At the HSE06 level, rock-salt neodymium monosulfide shows a largest local spin magnetic moment μ_spin of 3.042 Bohr magnetons.

At the r2SCANh level, ZnCr2O4 (Fd-3m) (remark: not the ground state) shows a largest local spin magnetic moment μ_spin of 2.461 Bohr magnetons.

At the r²SCAN level, BaMn2As2O8 (R-3) shows a largest local spin magnetic moment μ_spin of 4.510 Bohr magnetons.

At the PBEsol level, Na4FeO3 (Cc) (+2% uniaxial strain along [001]) shows a largest local spin magnetic moment μ_spin of 3.022 Bohr magnetons, an E(ε) − E(0) of 1.045 meV atom⁻¹ and a uniaxial stress (tension positive) of 1.117 GPa.